Task: estimate the PBEsol ΔSCF on r²SCAN+rVV10 geometries result for a surface Zn atom (bonded to 3 O, and to O of the adsorbate; 1.3 Å below the adsorbate-free surface's top heavy atom) beside reacted H2O2 (split into HO2 (on Zn) and H (on O)) on clean amorphous InGaZnO4 surface (adsorption density 0.86 nm⁻²) (remark: its lab check passed, but had no case like this; one small patch, and a learned potential made the glass; its calibration, in a metal, may not carry over; other products may be lower).
Answer: Zn 2p3/2 core-level binding energy (CLBE, from the surface's pre-adsorption vacuum level, aligned to one measured peak) 1027.63 eV